{"compound": "Pb2As2O5", "space_group": "P21/c", "system": "(100) surface", "method": "r²SCAN", "surface energy [J/m²]": 0.2}
{"compound": "(001) double perovskite Sr2CaTeO6 surface", "method": "HSE06, as a correction to r²SCAN+rVV10", "remark": "from the mean of two faces 1.0 eV apart; about 1.5 eV less on a face of like energy", "ionisation energy by HSE06 [eV]": 6.17, "electron affinity by HSE06 at the most stable face [eV]": 0.69}